DFT results

Calculations on the reaction C6H6N* + H* → aniline at a full inhibitor layer of aniline (bound by aniline + NH2* → C6H6N* + NH3; 3.8 per nm²) on aminated m-HfO2(001) slab carrying bridge-bonded NH2 (3.8 nm⁻²) and bridge-bonded OH (3.8 nm⁻²) (supercell area of 1.06 nm²) with transition-state theory on ωB97M-V//r²SCAN+rVV10 (remark: r2SCAN+rVV10 missed its lab check on layers' densities and losses; the slab has a lower form) yield a log₁₀ of the net reaction rate per surface site (s⁻¹) at 150 °C, side reactions ignored of -2.9, a log₁₀ of the net reaction rate per surface site (s⁻¹) at 250 °C, side reactions ignored of 1.1, a log₁₀ of the net reaction rate per surface site (s⁻¹) at 350 °C, side reactions ignored of 3.8 and a log₁₀ of the net reaction rate per surface site (s⁻¹) at 450 °C, side reactions ignored of 5.7.
With transition-state theory on ωB97M-V//r²SCAN+rVV10, we obtain for the reaction CoCp(CO)2 → Co(C5H5)(CO)* + CO (CoCp(CO)2 = dicarbonyl(cyclopentadienyl)cobalt) at a full inhibitor layer of acetic acid (bound by AcOH + OH* → C2H3O2* + H2O; 0.7 per nm²) on methylated a-SiO2 slab modeling SiOCH, bearing 2.8 Si-CH3 groups and 1.4 OH groups per nm² (at a gas pressure of 10 Pa, in a 1.45 nm² simulation cell) (remark: not checked against measurements; its electronic state is in doubt; one patch of a glass that a learned potential made; the slab may have a lower form; with estimated vibrations) a log₁₀ of the net reaction rate per surface site (s⁻¹) at 150 °C, side reactions ignored of -11.4, a log₁₀ of the net reaction rate per surface site (s⁻¹) at 250 °C, side reactions ignored of -9.3 and a log₁₀ of the net reaction rate per surface site (s⁻¹) at 350 °C, side reactions ignored of -7.9.